DFT results

crystal & symmetry & theory & computed bandgap [eV] \\
\hline
monoclinic Sn$_2$Al$_2$O$_7$ & C2/m, no. 12 & HSE06@PBE & 3.47 \\
trigonal GeSiC$_2$ & P3m1, no. 156 & DFT-LDA & 1.64 \\